DFT results

Task: estimate the PBEsol+D3(BJ) result for Sn2LaNaO6 [Fm-3m] (at a pressure of 12 GPa) (remark: doubtful: it includes the strain energy of another functional's geometry).
Answer: enthalpy relative to the P4/mmm phase 93.67 meV/atom

Task: estimate the DFT (r2SCAN) result for SnZrBa2O6 [Fm-3m] (at a pressure of 8 GPa).
Answer: enthalpy relative to the P4/mmm phase -8.25 meV/atom

Task: estimate the rigid-ion Morse (force field) result for Mg2ZrTiO6 [P4/mmm] (at 5 GPa, started as Cmmm).
Answer: enthalpy relative to the P4/mmm phase 0.000 meV/atom